DFT results

formula  case  theory  effective coordination number of magnesium  mean bond distance of Mg to its bonded neighbours [Å]  effective coordination number of hafnium  mean bond distance of Hf to its bonded neighbours [Å]  effective coordination number of oxygen  mean bond distance of O to its bonded neighbours [Å]
Mg-substituted m-phase HfO2 (P21/c) with a Mg cation fraction of 3.12% and a compensating O-vacancy fraction of 1.56%  -1% biaxial strain relative to the polar phase's (001) plane, lowest-energy orientation for this phase, one Hf31MgO63 SQS cell  r2SCAN+rVV10  5.8  2.106  6.6  2.112  3.4  2.113